{"formula": "monoclinic Fe3CrLi4O8", "sg": "P2/m, no. 10", "case": "(001) in-plane biaxial strain of -0.8%", "xc": "r²SCAN", "highest spin moment of any atom [Bohr magnetons]": 4.104, "strain energy [meV/atom]": 1.572, "⟨σ∥⟩ (tension positive) [GPa]": -3.218}
{"formula": "cubic Tl3Er", "sg": "Pm-3m, no. 221", "xc": "r2SCAN+SOC", "highest spin moment of any atom [Bohr magnetons]": 2.449, "maximum on-site orbital magnetic moment (absolute value) [Bohr magnetons]": 1.979}